First-principles data

At the PET-OMat-S (machine-learned potential) level, intermetallic Pd$_{7}$Sn$_{3}$ (C2/m, no. 12) ((001)-plane biaxial strain: +1%) shows a mean atomic volume of 17.1 A^3/atom.

According to LDA, the calcium cadmium telluride Ca$_{2}$CdTe$_{3}$ (Immm, no. 71) has a lowest optical-branch frequency at the BZ center (negative for an imaginary mode) of -34.88 cm⁻¹.

At the optB88-vdW level, CdI2-type hafnium(IV) sulfide shows a bulk modulus B$_{0}$ of 41 GPa. When HfS2 (P-3m1) is measured, the bulk modulus is 31.9 GPa.

According to TM, SnGe$_{2}$SeTe$_{2}$ (Immm, no. 71) (remark: doubtful: the gap is so narrow that the bands may be crossed or inverted) has a calculated bandgap energy of 0.13 eV.

At the PBEsol level, the cerium gold phosphide CeAu2P2 (I4/mmm, No. 139) shows a mean atomic volume of 18.4 A^3/atom.

At the SevenNet-l3i5 (machine-learned potential) level, the rubidium manganese bromide Rb$_{2}$MnBr$_{4}$ (Fmmm, no. 69) ([001] axis strained uniaxially by +1%) shows a strain energy of 0.271 meV atom⁻¹ and a σ (uniaxial, tension positive) of 0.239 GPa.

According to PBEsol, Cs2Rb2HgSb2 (R-3m) has a θ$_{D}$ from elastic constants of 94.85 K.

At the B1WC level, SnCdSe2 (P3m1) (on the lattice of PbCdSe2) shows a calculated minimum vertical band gap of 1.601 eV.

At the TPSS level, TaMoRu3Co3 (#115) (+2.25% [100]/[001] shear strain) shows a N(E) within ~0.2 eV of E$_{F}$ of 0.907 states/eV per atom.

At the PBEsol level, intermetallic Cu$_{7}$Co (I4/mmm, no. 139) shows a net magnetic moment μ of 0.00 Bohr magnetons per atom.

According to r²SCAN, LiRu2P (Cmcm) has a theoretical density of 7.761 g/cm^3, a mean NN distance of 2.331 angstrom, a unit-cell parameter a of 3.049 angstrom, a lattice parameter b of 10.41 angstrom, a c of 6.474 angstrom and an average Li-site bond length (13 nearest neighbors) of 2.765 angstrom.

At the PBEsol level, RuNi2Al3 (P-3m1) (+1.5% biaxial strain in the (11-20) plane) shows a mean atomic volume of 12.5 A^3/atom.

According to PBEsol, the sodium mercury sulfide NaHgS (C2/m, no. 12) (constrained to the NaHgSe lattice) has an isotropic shear modulus μ (Hill approximation) of 5.83 GPa, a VRH Young's modulus of 14.85 GPa, a ν$_{VRH}$ of 0.273, a v$_{L}$ (polycrystal) of 1.903 km s⁻¹ and a transverse sound velocity v$_{t}$ of the polycrystalline aggregate of 1.064 km s⁻¹.

According to rev-vdW-DF2, AgTi4 (R-3m) (on the lattice of AgAl4) has a N(E) within ~0.2 eV of E$_{F}$ of 1.286 states/eV per atom.

At the MACE-MPA-0 (machine-learned potential) level, Cd$_{4}$Sn$_{2}$SeTe$_{5}$ (P3m1, no. 156) shows a mean atomic volume of 29.3 A^3/atom.

At the MACE-MPA-0 (machine-learned potential) level, ZrNbZn6 (Cmmm) (Cmmm order) shows an E$_{form}$ of -0.22 eV/atom.

According to r²SCAN, intermetallic Mn$_{2}$CoMg (F$\bar{4}$3m, no. 216) (remark: not the ground state) has a net magnetic moment μ of 2.12 Bohr magnetons per atom.

At the r2SCAN+D4 level, C$_{6}$H$_{4}$N$_{2}$O$_{4}$ (P2$_{1}$/c, no. 14) shows a CBM effective mass of 2.85 m_0.

According to HSE06, LaScO$_{2}$Se (Cmcm, no. 63) ([100] axis strained uniaxially by +1.2%) has a unit-cell parameter a of 5.529 angstrom, a lattice parameter b of 12.22 angstrom, a c of 5.369 angstrom, a theoretical density of 5.400 g/cm^3, a mean NN distance of 2.347 angstrom and a minimum first-shell distance around La of 2.405 angstrom.

According to PBEsol, intermetallic Sr$_{6}$LiMgIn$_{4}$ (C2/m, no. 12) ([100] axis strained uniaxially by -0.5%) has a mean atomic volume of 32.8 A^3/atom.

According to r²SCAN, In$_{4}$Hf$_{2}$SiO$_{12}$ (P1, no. 1) has a calculated bandgap energy of 3.11 eV.

According to HSE06+D3(BJ), the titanium vanadium platinum telluride TiVPtTe$_{6}$ (Cm, no. 8) has a calculated bandgap energy of 0.00 eV.

At the LDA level, Ca2Au4GaGe3 (P-4m2) (+1% uniaxial strain along [001]) shows a N(E) within ~0.2 eV of E$_{F}$ of 0.410 states/eV per atom.

At the rev-vdW-DF2 level, Ge$_{2}$Te$_{3}$ (P$\bar{3}$1m, no. 162) shows a calculated bandgap energy of 0.00 eV.